Computed values

| crystal | symmetry | case | method | remark | result |
|---|---|---|---|---|---|
| NaNO2 | Imm2 | +1.6% uniaxial strain along [010] | DFT-PBE | - | average electron effective mass 3.40 m₀ |
| GaAl5N6 | Pm | - | DFT-PBEsol | - | ρ 3.759 g cm⁻³; average nearest-neighbor distance 1.896 Å; unit-cell edge length a 5.383 Å; b-axis lattice constant 3.111 Å; cell length c 7.616 Å; conventional unit-cell parameter β 90.05 deg |
| Sr2PbSnO6 | C2/m | +1.5% isotropic strain within the (001) plane | DFT-PBE | - | average volume per atom 15 Å³/atom |
| CdBi2 | I4122 | - | DFT-r2SCAN | doubtful | near-Fermi-level density of states (DOS, window half-width ≈ 0.2 eV) 0.082 states/eV per atom |
| Ba2InSbTe5 | Cmc21 | - | WC | - | hole conductivity effective mass (directional harmonic mean) 0.381 m₀ |
| Na4TiP2O9 | Cmme | uniaxially strained by +2% along [001], zero transverse strain | DFT-PBE | - | calculated lowest direct bandgap 2.827 eV |
| LaSnPb2 | P4/mmm | - | DFT-r2SCAN | - | K0 54 GPa |
| ZrTa3Nb4N8 | P3m1 | - | MACE-MPA-0 (machine-learned potential) | - | average volume per atom 11 Å³/atom |